With HSE06 on r2SCAN geometries, we obtain for a Zn atom (with a share of the trapped electrons; neighbours O at 1.93, 1.97 and 2.16 Å; nearest metal Zn at 2.38 Å; 1.95 Å from the defect) at an O vacancy (charge 0; the missing O was bonded to 5 Zn; nearest metals Zn at 1.9 Å, Zn at 2.0 Å, Zn at 2.1 Å, Zn at 2.4 Å and Zn at 2.6 Å) in Ga-Zn-O in the amorphous phase (Ga:Zn at. ratio 1:5) (remark: such values missed their lab check; a learned potential made the glass) a ⁶⁷Zn quadrupole coupling constant (C_Q) of 23.6 MHz and a quadrupolar asymmetry of 0.46.